- reaction AlH2* + CuCl* → AlH2Cl* + Cu* on Cu(111): RPBE//rev-vdW-DF2 (remark: the saddle is only one stage's, and another may be higher; a lower minimum lies just before the saddle; DFT didn't follow the whole path; the top lies below the separated reactants or products) activation barrier from the separately adsorbed reactants -0.27 eV
- Sn at the Σ13 (431)[-111] symmetric tilt grain boundary in bcc Mo, one solute atom per 1.01 nm²: RPBE (remark: only its sign in r2SCAN was checked against measurements) Rice-Wang change in the work of separation per solute atom (negative if embrittling) (solute left where the cleavage finds it) -1.56 eV
- loss of one O atom from adsorbed HCO to the surface, forming CH* and O*, on Al-terminated Al3Ti(110): optB88-vdW//rev-vdW-DF2 (remark: the same calculation in rev-vdW-DF2 missed its lab check) activation barrier from the adsorbed reactant 0.09 eV
- InGaZnO4 (space group #10), Co_Ga center, Ga and Zn ordered in rows, charge +1, spin 3/2, about Cs symmetry, nucleus: Co with 5 O at 1.84 to 1.96 Å, part of the defect and with the most spin: DD-PBE0 on HSE06 geometries (remark: the ground state is unsure) net spin on the atom (in its Voronoi cell) 2.522 electrons
- the gas-phase dissociation PH2(NHtBu) → PH(NHtBu) + H: r²SCAN-D4//ωB97X-D3(BJ) (remark: not checked against measurements) bond dissociation energy at 0 K 3.03 eV
- Si4O5N2 with an amorphous structure, reaction Si-N + NH3 → Si-NH2 + H-N of one molecule with one Si-N bond, one representative 1.71 Å bond, attacked Si coordinated by 1 O and 3 N, leaving N by 3 Si at 113° and 119° to that bond: rev-vdW-DF2 on r²SCAN+rVV10 geometries (remark: not checked against measurements; a learned potential made the glass; other bonds change too) energy of the molecule beside the bond before it reacts (relative to the free gas and the empty glass) -0.49 eV
- gas-phase dissociation TiCpBr3⁺ → TiBr3⁺ + Cp: ωB97M-V//ωB97X-D3(BJ) (remark: not checked against measurements) dissociation energy at 0 K 2.70 eV
- Zr5Ge3 (space group #193), relaxed using the r2SCAN functional: r²SCAN + Boltzmann transport with a constant mean free path (remark: not checked against measurements) transverse orbital magnetoresistance Δρ/ρ (averaged over three axes, with field times mean free path at 100 T nm) 1.8 %, transverse orbital magnetoresistance Δρ/ρ (averaged over three axes, with field times mean free path at 1000 T nm) 42 %, longitudinal orbital magnetoresistance Δρ/ρ (averaged over three axes, with field times mean free path at 100 T nm) 0.71 %, longitudinal orbital magnetoresistance Δρ/ρ (averaged over three axes, with field times mean free path at 1000 T nm) 13 %
- gas-phase reaction SiI3OCH3 → SiI2OCH3 + I: r²SCAN+rVV10//PBE0-D3(BJ) reaction enthalpy at 298 K 278.0 kJ/mol
- dried amorphous SiO2, with strained, exposed Si and 1.4 free OH per nm², O atom (bonded to C and Hf, and to Si of the surface) of intact adsorbed Hf(MeCp)2Me(OMe), coverage 0.69 per nm²: HSE06 ΔSCF on r²SCAN+rVV10 geometries (remark: its lab check passed, but had no case like this; one small patch, and a learned potential made the glass; the surface is metastable, as it has a lower form) core-level O 1s binding energy (from the vacuum level of the adsorbate-free surface, calibrated to one measured line) 538.34 eV, core-level O 1s binding-energy shift (relative to the substrate's own line) 0.19 eV
- amorphous Ta2O5 with 4.7 OH per nm², reaction [C2H3O2]H* + Ru(EtCp)2 → [C2H3O2]Ru(EtCp)* + EtCpH (Ru(EtCp)2 = bis(ethylcyclopentadienyl)ruthenium) at a full inhibitor layer of acetic acid (bound by AcOH + OH* → C2H3O2* + H2O; 3.9 per nm²), less one molecule per cell,, 1.27 nm² cell, gas at 10 Pa: transition-state theory on r²SCAN+rVV10 (remark: not checked against measurements; from a constrained structure, not a true saddle; one patch of a glass that a learned potential made; the slab has a lower form; with estimated vibrations) log10 of the net rate per site in s⁻¹, ignoring competing reactions (150 °C) -15.5, log10 of the net rate per site in s⁻¹, ignoring competing reactions (250 °C) -11.8, log10 of the net rate per site in s⁻¹, ignoring competing reactions (350 °C) -10.3
- ferroelectric orthorhombic (Pca2_1) HfO2 with 1.56% uncompensated oxygen vacancies (per O site), (001) film at +2% biaxial strain, Hf32O63 cell, uniform polarization reversal with oxygen crossing the cation planes, through Pbcm: HSE06 on r²SCAN+rVV10 geometries calculated band gap (at the transition state) 2.88 eV